Computed values

Crystal; Space group; System; Theory; Result
NbPd7; I4/mmm; (100) surface, 9.8 Å film; DFT-r2SCAN; "mean nearest-neighbour (NN) spacing 2.690 Å; distance between the top and bottom atomic planes of the slab 7.956 Å; minimum interatomic distance 2.615 Å"
V4N3; I4/mmm; (100) surface, 6.1 Å film; DFT-r2SCAN; "mean nearest-neighbour (NN) spacing 1.937 Å; distance between the top and bottom atomic planes of the slab 4.345 Å; minimum interatomic distance 1.886 Å"
MgY4Zn2Al(10-10) surface; #166; film thickness 7.3 Å; DFT-r2SCAN; "mean nearest-neighbour (NN) spacing 3.011 Å; distance between the top and bottom atomic planes of the slab 6.537 Å; minimum interatomic distance 2.884 Å"
BaCu2Ga5(010) surface; #71; film thickness 14.2 Å; DFT-r2SCAN; "mean nearest-neighbour (NN) spacing 2.559 Å; distance between the top and bottom atomic planes of the slab 13.12 Å; minimum interatomic distance 2.350 Å"
AgSnBi(100) surface; #107; film thickness 6.7 Å; DFT-PBEsol; "mean nearest-neighbour (NN) spacing 2.882 Å; distance between the top and bottom atomic planes of the slab 4.820 Å; minimum interatomic distance 2.822 Å"
TiTaMn(110) surface; #107; film thickness 10.7 Å; DFT-r2SCAN; "mean nearest-neighbour (NN) spacing 2.510 Å; distance between the top and bottom atomic planes of the slab 8.493 Å; minimum interatomic distance 2.477 Å"
ScInAl2N4(11-20) surface; #156; film thickness 6.6 Å; DFT-r2SCAN; "mean nearest-neighbour (NN) spacing 1.892 Å; distance between the top and bottom atomic planes of the slab 5.336 Å; minimum interatomic distance 1.790 Å"
La3Pt2NiZnSn2(010) surface; #38; film thickness 12.9 Å; DFT-r2SCAN; "mean nearest-neighbour (NN) spacing 2.806 Å; distance between the top and bottom atomic planes of the slab 11.42 Å; minimum interatomic distance 2.663 Å"
Y6NiBr10(001) surface; #2; film thickness 8.3 Å; DFT-HSE06; "mean nearest-neighbour (NN) spacing 2.766 Å; distance between the top and bottom atomic planes of the slab 7.632 Å; minimum interatomic distance 2.559 Å"
KHfO3; C2/c; (001) surface, 8.3 Å film; DFT-r2SCAN; "mean nearest-neighbour (NN) spacing 2.003 Å; distance between the top and bottom atomic planes of the slab 7.548 Å; minimum interatomic distance 1.521 Å"
Co2PtNi8(100) surface; #12; film thickness 12.3 Å; DFT-r2SCAN; "mean nearest-neighbour (NN) spacing 2.417 Å; distance between the top and bottom atomic planes of the slab 11.56 Å; minimum interatomic distance 2.348 Å"
IST (In3SbTe2); #71; (100) slab, film thickness 8.6 Å; DFT-r2SCAN; "mean nearest-neighbour (NN) spacing 2.919 Å; distance between the top and bottom atomic planes of the slab 8.433 Å; minimum interatomic distance 2.868 Å"
Ti3Ru4Al; -; (100) slab, ~9 Å thick ({110} of the parent cubic lattice), outermost Al replaced by Ir; DFT-PBEsol; "mean nearest-neighbour (NN) spacing 2.545 Å; separation of the outermost nuclei along the surface normal 6.559 Å; nearest-neighbor distance between a substituted site and the rest of the film 2.595 Å"
AlB2P2As(100) surface; #5; film thickness 10.3 Å; DFT-HSE06; "mean nearest-neighbour (NN) spacing 2.044 Å; distance between the top and bottom atomic planes of the slab 8.814 Å; minimum interatomic distance 1.913 Å"
MgLaCuP2(11-20) surface; #156; film thickness 6.2 Å; DFT-HSE06; "mean nearest-neighbour (NN) spacing 2.521 Å; distance between the top and bottom atomic planes of the slab 4.270 Å; minimum interatomic distance 2.389 Å"
FeNiB2(010) surface; #11; film thickness 6.0 Å; DFT-PBEsol; "mean nearest-neighbour (NN) spacing 1.918 Å; distance between the top and bottom atomic planes of the slab 4.432 Å; minimum interatomic distance 1.760 Å"
Pt2Al; -; (100) slab, ~11 Å thick, outermost Pt replaced by Ir; DFT-PBEsol; "mean nearest-neighbour (NN) spacing 2.555 Å; separation of the outermost nuclei along the surface normal 9.868 Å; nearest-neighbor distance between a substituted site and the rest of the film 2.580 Å"
GeSi5C2(11-20) surface; #156; film thickness 5.0 Å; DFT-r2SCAN; "mean nearest-neighbour (NN) spacing 1.987 Å; distance between the top and bottom atomic planes of the slab 4.410 Å; minimum interatomic distance 1.784 Å"
Sc3TiIr4(110) surface; #123; film thickness 6.6 Å; DFT-r2SCAN; "mean nearest-neighbour (NN) spacing 2.676 Å; distance between the top and bottom atomic planes of the slab 4.711 Å; minimum interatomic distance 2.529 Å"
TiPd3Zn2; P4/mmm; (101) surface, 11.0 Å film; DFT-r2SCAN; "mean nearest-neighbour (NN) spacing 2.602 Å; distance between the top and bottom atomic planes of the slab 10.12 Å; minimum interatomic distance 2.549 Å"
Ag2Cu7(11-20) surface; #148; film thickness 6.8 Å; DFT-r2SCAN; "mean nearest-neighbour (NN) spacing 2.486 Å; distance between the top and bottom atomic planes of the slab 5.610 Å; minimum interatomic distance 2.422 Å"
TiVGe(001) surface; #129; film thickness 7.0 Å; DFT-r2SCAN; "mean nearest-neighbour (NN) spacing 2.542 Å; distance between the top and bottom atomic planes of the slab 4.557 Å; minimum interatomic distance 2.526 Å"
ytterbium nickel borocarbide (YbNi2B2C); #139; (100) slab, film thickness 3.5 Å; DFT-r2SCAN; "mean nearest-neighbour (NN) spacing 1.783 Å; distance between the top and bottom atomic planes of the slab 1.651 Å; minimum interatomic distance 1.453 Å"
Fe2Ir3(10-11) surface; #166; film thickness 4.6 Å; DFT-r2SCAN; "mean nearest-neighbour (NN) spacing 2.496 Å; distance between the top and bottom atomic planes of the slab 4.332 Å; minimum interatomic distance 2.410 Å"